## Ca2Hf3O8 in C2/m, No. 12
G0W0 with the Bethe-Salpeter equation (from r²SCAN) results
G0W0-BSE energy of the first direct exciton: 5.92 eV
computed exciton binding energy included in the optical gap: 0.87 eV

## Ca2ScSbO6 in P2_1/c, No. 14
G0W0 with the Bethe-Salpeter equation (from r²SCAN) results
G0W0-BSE energy of the first direct exciton: 6.08 eV
computed exciton binding energy included in the optical gap: 0.80 eV

## SrSn3Se4 in R-3m, No. 166
G0W0 with the Wannier-Mott model (from r²SCAN) results
G0W0-BSE energy of the first direct exciton: 0.62 eV

## AlNbO4 in Pbcn, No. 60
G0W0 with the Bethe-Salpeter equation (from r²SCAN) results
G0W0-BSE energy of the first direct exciton: 4.17 eV
computed exciton binding energy included in the optical gap: 0.55 eV

## Na2ReO3 in P63/mcm
G0W0 with the Bethe-Salpeter equation (from r²SCAN) results
G0W0-BSE energy of the first direct exciton: 2.38 eV

## ZrNF in P2_1/c, No. 14
G0W0 with the Bethe-Salpeter equation (from r²SCAN) results
G0W0-BSE energy of the first direct exciton: 3.61 eV
computed exciton binding energy included in the optical gap: 0.38 eV

## RbTaB2O6 in Pmn21
G0W0 with the Bethe-Salpeter equation (from r²SCAN) results
G0W0-BSE energy of the first direct exciton: 5.50 eV

## CaMgS2 in R-3m, No. 166
G0W0 with the Bethe-Salpeter equation (from r²SCAN) results
G0W0-BSE energy of the first direct exciton: 5.27 eV
computed exciton binding energy included in the optical gap: 0.27 eV

## Mg3TeO6 in R3
G0W0 with the Bethe-Salpeter equation (from r²SCAN) results
G0W0-BSE energy of the first direct exciton: 5.41 eV
computed exciton binding energy included in the optical gap: 0.95 eV

## Ca4Bi2O in I4/mmm, No. 139
G0W0 with the Wannier-Mott model (from r²SCAN) results
remark: with the binding by the Wannier-Mott model
G0W0-BSE energy of the first direct exciton: 2.19 eV

## Li2NiO3 in C2/m, No. 12
G0W0 with the Bethe-Salpeter equation (from r²SCAN) results
G0W0-BSE energy of the first direct exciton: 1.75 eV
computed exciton binding energy included in the optical gap: 0.87 eV